Computed values

Calculations on mobile holes (h⁺) in Ba1 O11 P2 Ta2 (space group R-3m, #166) with r2SCAN + SOC yield a thermopower S with 1e+18 carriers/cm³ at 600 K of 793 uV/K, a thermopower S with 1e+19 carriers/cm³ at 600 K of 594 uV/K, a thermopower S with 1e+20 carriers/cm³ at 600 K of 396 uV/K and a thermopower S with 1e+21 carriers/cm³ at 600 K of 196 uV/K.
With r2SCAN + SOC, we obtain for n-type carriers in Bi2 Dy1 I1 O4 (space group P4/mmm, #123) a thermopower S with 1e+18 carriers/cm³ at 600 K of -421 uV/K, a thermopower S with 1e+19 carriers/cm³ at 600 K of -230 uV/K and a thermopower S with 1e+20 carriers/cm³ at 600 K of -80 uV/K.
With HSE06 + SOC, we obtain for mobile holes (h⁺) in Ba1 Cu2 Si1 Te4 (space group I222, #23) a thermopower S with 1e+18 carriers/cm³ at 600 K of 476 uV/K, a thermopower S with 1e+19 carriers/cm³ at 600 K of 287 uV/K and a thermopower S with 1e+20 carriers/cm³ at 600 K of 116 uV/K.
Calculations on mobile holes (h⁺) in Co1 Nb1 Sn1 (space group F-43m, #216) with HSE06 + SOC yield a thermopower S with 1e+18 carriers/cm³ at 600 K of 818 uV/K, a thermopower S with 1e+19 carriers/cm³ at 600 K of 620 uV/K, a thermopower S with 1e+20 carriers/cm³ at 600 K of 423 uV/K and a thermopower S with 1e+21 carriers/cm³ at 600 K of 235 uV/K.
With r2SCAN + SOC, we obtain for holes in SrBi2O6 (space group P63/mcm) a thermopower S with 1e+18 carriers/cm³ at 600 K of 760 uV/K, a thermopower S with 1e+19 carriers/cm³ at 600 K of 561 uV/K, a thermopower S with 1e+20 carriers/cm³ at 600 K of 365 uV/K and a thermopower S with 1e+21 carriers/cm³ at 600 K of 181 uV/K.
Calculations on holes in Pt2CuIn (space group P4/mmm) with r2SCAN + SOC (remark: The undoped crystal's own electrons and holes change the coefficient by 10 μV/K or more up to 10²¹ per cm³ at 300 K, up to 10²¹ at 600 K and up to 10²¹ at 900 K, and the second set's often at heavier doping and lower temperature too. Those values hang on the overlap, and on giving electrons and holes the same relaxation time) yield a thermopower S with 1e+18 carriers/cm³ at 600 K of 1 uV/K, a thermopower S with 1e+19 carriers/cm³ at 600 K of 1 uV/K, a thermopower S with 1e+20 carriers/cm³ at 600 K of 1 uV/K and a thermopower S with 1e+21 carriers/cm³ at 600 K of 1 uV/K.
With r2SCAN + SOC, we obtain for mobile holes (h⁺) in silver plumbite (Ag2PbO2) (space group C2/c, #15) a thermopower S with 1e+18 carriers/cm³ at 600 K of 707 uV/K, a thermopower S with 1e+19 carriers/cm³ at 600 K of 508 uV/K, a thermopower S with 1e+20 carriers/cm³ at 600 K of 311 uV/K and a thermopower S with 1e+21 carriers/cm³ at 600 K of 126 uV/K.
With r2SCAN + SOC, we obtain for mobile holes (h⁺) in F8 Ti1 Zn2 (space group C2/m, #12) a thermopower S with 1e+18 carriers/cm³ at 600 K of 828 uV/K, a thermopower S with 1e+19 carriers/cm³ at 600 K of 630 uV/K, a thermopower S with 1e+20 carriers/cm³ at 600 K of 432 uV/K and a thermopower S with 1e+21 carriers/cm³ at 600 K of 234 uV/K.
Calculations on mobile holes (h⁺) in Ruddlesden-Popper Ba2ZrO4 (space group I4/mmm, #139) with HSE06 + SOC yield a thermopower S with 1e+18 carriers/cm³ at 600 K of 789 uV/K, a thermopower S with 1e+19 carriers/cm³ at 600 K of 590 uV/K, a thermopower S with 1e+20 carriers/cm³ at 600 K of 393 uV/K and a thermopower S with 1e+21 carriers/cm³ at 600 K of 201 uV/K.
With r2SCAN + SOC, we obtain for electrons in beta-SrSi2 (space group I41/amd) (remark: The undoped crystal's own electrons and holes change the coefficient by 10 μV/K or more up to 10²¹ per cm³ at 300 K, up to 10²¹ at 600 K and up to 10²¹ at 900 K, and the second set's often at heavier doping and lower temperature too. Those values hang on the overlap, and on giving electrons and holes the same relaxation time. r2SCAN can close a real gap. HSE06 gives these bands no gap) a thermopower S with 1e+18 carriers/cm³ at 600 K of -2 uV/K, a thermopower S with 1e+19 carriers/cm³ at 600 K of -2 uV/K, a thermopower S with 1e+20 carriers/cm³ at 600 K of -2 uV/K and a thermopower S with 1e+21 carriers/cm³ at 600 K of -3 uV/K.
Calculations on electrons in Bi2WO6 (space group C2/m) with HSE06 + SOC yield a thermopower S with 1e+18 carriers/cm³ at 600 K of -726 uV/K, a thermopower S with 1e+19 carriers/cm³ at 600 K of -528 uV/K, a thermopower S with 1e+20 carriers/cm³ at 600 K of -329 uV/K and a thermopower S with 1e+21 carriers/cm³ at 600 K of -128 uV/K.
Calculations on mobile holes (h⁺) in Ag1 Cu1 Te3 Ti1 (space group C2/m, #12) with r2SCAN + SOC (remark: The undoped crystal's own electrons and holes change the coefficient by 10 μV/K or more up to 10¹⁹ per cm³ at 300 K, up to 10²⁰ at 600 K and up to 10²⁰ at 900 K, and the second set's often at heavier doping and lower temperature too. Those values hang on the gap, and on giving electrons and holes the same relaxation time. r2SCAN usually makes a gap too narrow. HSE06 gives these bands a gap of 0.46 eV) yield a thermopower S with 1e+18 carriers/cm³ at 600 K of 42 uV/K, a thermopower S with 1e+19 carriers/cm³ at 600 K of 57 uV/K, a thermopower S with 1e+20 carriers/cm³ at 600 K of 140 uV/K and a thermopower S with 1e+21 carriers/cm³ at 600 K of 82 uV/K.